1. non-crystalline InGaZnO<sub>4</sub> formed by cooling at 270 kelvin per picosecond, Zn atom (bonded to 4 O; 2.10 Å from the defect) at an O vacancy holding one H (charge +1; as H on metal; the missing O was bonded to 1 Ga and 3 Zn; nearest metals Ga at 1.8 Å, Zn at 2.1 Å, Zn at 2.3 Å, Zn at 2.8 Å and Zn at 2.9 Å): HSE06 on r²SCAN geometries (remark: such values missed their lab check; a learned potential made the glass) C_Q(⁶⁷Zn) 36.5 MHz
2. In-Zn-O in the amorphous phase (In:Zn at. ratio 1:3), Zn atom (bonded to 5 O; to 4 O without the defect; 3.03 Å from the defect) at interstitial H (charge -1; as H on metal; nearest metals Zn at 1.6 Å, Zn at 1.9 Å, In at 2.9 Å, Zn at 3.0 Å and Zn at 3.0 Å): HSE06 on r²SCAN geometries (remark: such values missed their lab check; a learned potential made the glass; usually not the lowest form at this charge) C_Q(⁶⁷Zn) -19.0 MHz
3. amorphous indium gallium zinc oxide with an atomic ratio of In:Ga:Zn = 1:3:2, Zn atom (bonded to 4 O at 1.95 to 2.02 Å), defect-free, melt-quenched sample 1: r2SCAN (remark: such values missed their lab check; a learned potential made the glass) C_Q(⁶⁷Zn) 23.6 MHz, electric-field-gradient (EFG) asymmetry η 0.33
4. amorphous indium gallium zinc oxide with an atomic ratio of In:Ga:Zn = 4:2:3, Zn atom (bonded to 4 O at 1.91 to 2.02 Å), defect-free, melt-quenched sample 1: LAK on r²SCAN geometries (remark: such values missed their lab check; a learned potential made the glass) C_Q(⁶⁷Zn) -22.8 MHz
5. In-Zn-O in the amorphous phase (In:Zn at. ratio 1:5), Zn atom (bonded to 3 O; to 4 O without the defect; 3.21 Å from the defect) at interstitial H (charge -1; as a hydroxyl; nearest metals Zn at 2.4 Å, Zn at 2.5 Å, Zn at 2.5 Å, Zn at 2.6 Å and Zn at 2.7 Å): r2SCAN (remark: such values missed their lab check; a learned potential made the glass; metals trap two of the electrons, and in HSE06 such forms are almost never as stable as charge +1; includes a lasting rearrangement of the glass) C_Q(⁶⁷Zn) 8.6 MHz, electric-field-gradient (EFG) asymmetry η 0.54
6. amorphous indium gallium zinc oxide with an atomic ratio of In:Ga:Zn = 3:1:1, Zn atom (bonded to 4 O; 3.14 Å from the defect) at interstitial H (charge -1; as a hydroxyl; nearest metals In at 2.7 Å, In at 2.8 Å, In at 2.9 Å, Ga at 2.9 Å and Zn at 3.1 Å): HSE06 on r²SCAN geometries (remark: such values missed their lab check; a learned potential made the glass; it may ionize in a larger cell; metals trap two of the electrons, and in HSE06 such forms are almost never as stable as charge +1; includes a lasting rearrangement of the glass) C_Q(⁶⁷Zn) 32.0 MHz
7. amorphous indium gallium zinc oxide with an atomic ratio of In:Ga:Zn = 1:1:2, Zn atom (bonded to 5 O; 2.00 Å from the defect) at an O vacancy holding one H (charge -1; as H on metal; the missing O was bonded to 2 In and 2 Zn; nearest metals In at 1.7 Å, Zn at 1.9 Å, Zn at 2.0 Å, Zn at 2.6 Å and Zn at 3.3 Å): LAK on r²SCAN geometries (remark: such values missed their lab check; a learned potential made the glass; it may ionize in a larger cell; metals trap two of the electrons, and in HSE06 such forms are almost never as stable as charge +1; includes a lasting rearrangement of the glass) C_Q(⁶⁷Zn) -15.2 MHz
8. amorphous indium gallium zinc oxide with an atomic ratio of In:Ga:Zn = 2:1:1, Zn atom (bonded to 4 O; to 5 O without the defect; 2.55 Å from the defect) at an O vacancy (charge 0; the missing O was bonded to 1 In, 1 Ga and 1 Zn; nearest metals Ga at 1.5 Å, In at 1.9 Å, Zn at 2.5 Å, Ga at 3.4 Å and Zn at 3.5 Å): LAK on r²SCAN geometries (remark: such values missed their lab check; a learned potential made the glass) C_Q(⁶⁷Zn) 31.2 MHz
9. amorphous In-Zn oxide (In:Zn = 1:1), Zn atom (bonded to 4 O at 1.91 to 2.10 Å), defect-free, quenched sample 4: r²SCAN with semicore states (remark: such values missed their lab check; a learned potential made the glass) C_Q(⁶⁷Zn) 28.0 MHz
10. amorphous indium gallium zinc oxide with an atomic ratio of In:Ga:Zn = 5:1:6, Zn atom (bonded to 4 O; 3.45 Å from the defect) at interstitial H (charge +1; as a hydroxyl; nearest metals In at 2.6 Å, In at 2.6 Å, In at 2.7 Å, In at 2.8 Å and Zn at 3.5 Å): r2SCAN (remark: such values missed their lab check; a learned potential made the glass; includes a lasting rearrangement of the glass) C_Q(⁶⁷Zn) 16.9 MHz, electric-field-gradient (EFG) asymmetry η 0.45
11. amorphous In-Ga-Zn oxide (In:Ga:Zn = 1:3:6), Zn atom (with a share of the trapped electrons; neighbours O at 1.97, 2.00 and 2.01 Å; nearest metal Zn at 2.60 Å; 3.12 Å from the defect) at an O vacancy holding one H (charge -1; as H on metal; the missing O was bonded to 1 Ga and 3 Zn; nearest metals Ga at 1.7 Å, Zn at 2.0 Å, Zn at 2.7 Å, Zn at 3.1 Å and Zn at 3.2 Å): HSE06 on r²SCAN geometries (remark: such values missed their lab check; a learned potential made the glass; it may ionize in a larger cell; metals trap two of the electrons, and in HSE06 such forms are almost never as stable as charge +1) C_Q(⁶⁷Zn) -9.5 MHz, electric-field-gradient (EFG) asymmetry η 0.44
12. amorphous indium gallium zinc oxide with an atomic ratio of In:Ga:Zn = 1:1:4, Zn atom (neighbours O at 1.95, 1.96 and 1.98 Å; H at 1.70 Å; nearest metal Zn at 2.86 Å; 1.7 Å from the defect) at an O vacancy holding one H (charge +1; as H on metal; the missing O was bonded to 4 Zn; nearest metals Zn at 1.9 Å, Zn at 2.1 Å, Zn at 2.4 Å, Zn at 2.8 Å and Zn at 2.9 Å): r2SCAN (remark: such values missed their lab check; a learned potential made the glass) C_Q(⁶⁷Zn) -5.8 MHz, electric-field-gradient (EFG) asymmetry η 0.63
13. amorphous indium gallium zinc oxide with an atomic ratio of In:Ga:Zn = 5:1:3, Zn atom (bonded to 4 O; 2.56 Å from the defect) at an O vacancy holding two H (charge +2; as one H on metal and a hydroxyl; the missing O was bonded to 2 In and 1 Zn; nearest metals In at 2.0 Å, In at 2.1 Å, Zn at 2.3 Å, In at 3.2 Å and Zn at 3.3 Å): r2SCAN (remark: such values missed their lab check; a learned potential made the glass; the sign means little, as η is near 1) C_Q(⁶⁷Zn) -21.7 MHz, electric-field-gradient (EFG) asymmetry η 0.95
14. amorphous In-Ga-Zn oxide (In:Ga:Zn = 1:2:1), Zn atom (bonded to 4 O at 1.90 to 2.08 Å), defect-free, quenched sample 1: r²SCAN with semicore states (remark: such values missed their lab check; a learned potential made the glass) C_Q(⁶⁷Zn) -21.5 MHz
15. amorphous In-Ga-Zn oxide (In:Ga:Zn = 3:1:2), Zn atom (bonded to 4 O at 1.98 to 2.14 Å), defect-free, quenched sample 3: HSE06 on r²SCAN geometries (remark: such values missed their lab check; a learned potential made the glass) C_Q(⁶⁷Zn) 31.3 MHz
16. Ga-Zn-O in the amorphous phase (Ga:Zn at. ratio 1:2), Zn atom (bonded to 4 O; 3.67 Å from the defect) at an O vacancy holding one H (charge -1; as H on metal; the missing O was bonded to 4 Zn; nearest metals Zn at 1.6 Å, Zn at 1.8 Å, Zn at 1.9 Å, Zn at 2.1 Å and Zn at 2.9 Å): r2SCAN (remark: such values missed their lab check; a learned potential made the glass; it may ionize in a larger cell; metals trap two of the electrons, and in HSE06 such forms are almost never as stable as charge +1) C_Q(⁶⁷Zn) 14.5 MHz, electric-field-gradient (EFG) asymmetry η 0.52
17. In-Zn-O in the amorphous phase (In:Zn at. ratio 2:1), Zn atom (neighbours O at 1.81, 1.86 and 1.98 Å; nearest metal Zn at 2.86 Å; 2.28 Å from the defect) at an O vacancy (charge +2; the missing O was bonded to 1 In and 3 Zn; nearest metals Zn at 2.0 Å, Zn at 2.0 Å, Zn at 2.3 Å, In at 2.7 Å and In at 3.3 Å): LAK on r²SCAN geometries (remark: such values missed their lab check; a learned potential made the glass) C_Q(⁶⁷Zn) 51.2 MHz, electric-field-gradient (EFG) asymmetry η 0.74